Calculated properties

Within HISS, C in an interstitial position in quartz (silica) [P3₂21] (M_tot = 0 μ_B at q = 0, M_tot = 1 μ_B at q = -1) (remark: one vibration describes it poorly; such values missed their lab check) is found to have a Huang Rhys factor (charge 0, from the geometry of charge -1) of 87, an effective phonon energy (charge 0, along the 0/-1 configuration coordinate) of 24 meV, a Huang Rhys factor (charge -1, from the geometry of charge 0) of 42, an effective phonon energy (charge -1, along the 0/-1 configuration coordinate) of 36 meV, an emission width at 0 K (electron capture at charge 0) of 0.55 eV and an emission width at 0 K (hole capture at charge -1) of 0.63 eV.
Within hybrid DFT (HSE06), the N-H pair (N_{C}–Hᵢ) in 4H-silicon carbide (quasi-cubic C site, spin moment 0 μB in charge state +2 and 1 μB in charge state +1) (remark: a lower electronic state was found; it has rearranged away from the named sites; one charge is never the lowest (negative U); the pair isn't bound at some charges; one vibration describes it poorly; such values missed their lab check) is found to have a Huang Rhys factor (charge +2, from the geometry of charge +1) of 17, an effective phonon energy (charge +2, along the +2/+1 configuration coordinate) of 155 meV and an effective phonon energy (charge +1, along the +2/+1 configuration coordinate) of 83 meV.
Au on Si's site next to interstitial H in diamond cubic Si [Fd-3m] (net spin 2 μB at charge 0 and 1 μB at charge -1) was studied in DFT (r2SCAN) (remark: the spin is unsure; one vibration describes it poorly; such values missed their lab check), where its Huang Rhys factor (charge 0, from the geometry of charge -1) equals 6.3, its effective phonon energy (charge 0, along the 0/-1 configuration coordinate) equals 22 meV, its Huang Rhys factor (charge -1, from the geometry of charge 0) equals 8.4, its effective phonon energy (charge -1, along the 0/-1 configuration coordinate) equals 15 meV, its emission width at 0 K (electron capture at charge 0) equals 0.05 eV and its emission width at 0 K (hole capture at charge -1) equals 0.05 eV.
Within DFT (r2SCAN), Rh in an interstitial position in alpha-alumina [R3̄c] (M_tot = 1 μ_B at q = 0, M_tot = 0 μ_B at q = -1) (remark: one vibration describes it poorly; such values missed their lab check) is found to have a Huang Rhys factor (charge 0, from the geometry of charge -1) of 76, an effective phonon energy (charge 0, along the 0/-1 configuration coordinate) of 21 meV, a Huang Rhys factor (charge -1, from the geometry of charge 0) of 60, an effective phonon energy (charge -1, along the 0/-1 configuration coordinate) of 26 meV and an emission width at 0 K (hole capture at charge -1) of 0.55 eV.
A Te substitutional on O in monoclinic hafnium oxide (on O bonded to 4 Hf at 2.20 Å on average, magnetization 0 μB per cell at charge +6 and 1 μB per cell at charge +5) was studied in HISS (remark: it has rearranged away from the named sites; one charge is never the lowest (negative U); an unsure charge correction; one vibration describes it poorly; such values missed their lab check), where its Huang Rhys factor (charge +6, from the geometry of charge +5) equals 36, its effective phonon energy (charge +6, along the +6/+5 configuration coordinate) equals 53 meV, its Huang Rhys factor (charge +5, from the geometry of charge +6) equals 68, its effective phonon energy (charge +5, along the +6/+5 configuration coordinate) equals 34 meV and its emission width at 0 K (electron capture at charge +6) equals 0.45 eV.
Within DD-r2SCAN, Au in an interstitial position in wurtzite gallium nitride [P6₃mc] (spin state with total moment 0 μB for defect charge +1 and 1 μB for defect charge 0, metastable form of the defect at charge +1) (remark: one vibration describes it poorly; such values missed their lab check) is found to have a Huang Rhys factor (charge +1, from the geometry of charge 0) of 54, an effective phonon energy (charge +1, along the +1/0 configuration coordinate) of 15 meV, an effective phonon energy (charge 0, along the +1/0 configuration coordinate) of 21 meV and an emission width at 0 K (hole capture at charge 0) of 0.35 eV.
An As substitutional on Si in β-silicon nitride (spin state with total moment 1 μB for defect charge 0 and 0 μB for defect charge -1, metastable form of the defect at charge -1) was studied in hybrid DFT (HSE06) (remark: one charge is never the lowest (negative U); one vibration describes it poorly; such values missed their lab check), where its Huang Rhys factor (charge 0, from the geometry of charge -1) equals 36, its effective phonon energy (charge 0, along the 0/-1 configuration coordinate) equals 36 meV, its Huang Rhys factor (charge -1, from the geometry of charge 0) equals 33, its effective phonon energy (charge -1, along the 0/-1 configuration coordinate) equals 34 meV, its emission width at 0 K (electron capture at charge 0) equals 0.47 eV and its emission width at 0 K (hole capture at charge -1) equals 0.56 eV.
Within HISS, the vacancy-vacancy pair (V_{O}–V_{O}) in beta-gallium oxide (first O site 3-coordinate by Ga, mean 1.91 Å, second O site 3-coordinate by Ga, mean 1.87 Å, spin-only moments 1 μB (charge +1) and 0 μB (charge 0), charge 0 in a higher-lying local minimum) (remark: one charge is never the lowest (negative U); one vibration describes it poorly; such values missed their lab check) is found to have a Huang Rhys factor (charge +1, from the geometry of charge 0) of 57, an effective phonon energy (charge +1, along the +1/0 configuration coordinate) of 27 meV, a Huang Rhys factor (charge 0, from the geometry of charge +1) of 51 and an effective phonon energy (charge 0, along the +1/0 configuration coordinate) of 22 meV.
Within hybrid DFT (HSE06), a N vacancy in sinoite (disilicon dinitride oxide) (M_tot = 0 μ_B at q = +3, M_tot = 1 μ_B at q = +2) (remark: the same atoms are lower as another defect; one charge is never the lowest (negative U); one vibration describes it poorly; such values missed their lab check) is found to have a Huang Rhys factor (charge +3, from the geometry of charge +2) of 47, an effective phonon energy (charge +3, along the +3/+2 configuration coordinate) of 41 meV, a Huang Rhys factor (charge +2, from the geometry of charge +3) of 75, an effective phonon energy (charge +2, along the +3/+2 configuration coordinate) of 36 meV and an emission width at 0 K (electron capture at charge +3) of 0.52 eV.
An O interstitial in IGZO (InGaZnO₄) [P2/m] (ordered-cation model, N↑ − N↓ equivalent to 0 μB at q = +2 and 1 μB at q = +1) was studied in DFT (r2SCAN) (remark: one charge would lose its carrier to a band; one vibration describes it poorly; from an extrapolated curve; such values missed their lab check), where its Huang Rhys factor (charge +2, from the geometry of charge +1) equals 10 and its Huang Rhys factor (charge +1, from the geometry of charge +2) equals 120.
A Zr vacancy in monoclinic zirconia [P2₁/c] (spin state with total moment 0 μB for defect charge -2 and 1 μB for defect charge -3, metastable form of the defect at charge -3) was studied in HISS (remark: one charge is never the lowest (negative U); a lower electronic state was found; one vibration describes it poorly; from an extrapolated curve; such values missed their lab check), where its Huang Rhys factor (charge -3, from the geometry of charge -2) equals 120.